Simulation summary

Within r2SCAN+rVV10, orthorhombic AgCu2I3 (Cmme, #67) is found to have a crystal density of 6.03 g/cm^3, a formation energy with respect to competing phases of 21 meV atom⁻¹ and a cohesive energy (E_coh) of 2.82 eV/atom. Within r2SCAN+D4, monoclinic P2BrCl7 (Cm, #8) is found to have a crystal density of 2.18 g/cm^3 and a formation energy with respect to competing phases of 34 meV atom⁻¹. Within r2SCAN, SrRuVO5 (C2/c) is found to have a crystal density of 5.06 g/cm^3, a cohesive energy (E_coh) of 5.71 eV/atom and a density of states at the Fermi level of 0.225 per eV per atom. Within r2SCAN, trigonal KAl(SO4)2 (P-3m1, #164) is found to have a crystal density of 2.64 g/cm^3, a formation energy with respect to competing phases of 38 meV atom⁻¹ and a cohesive energy (E_coh) of 4.75 eV/atom. In experiments on KAl(SO4)2 (P321), the density is 2.75 g/cm³.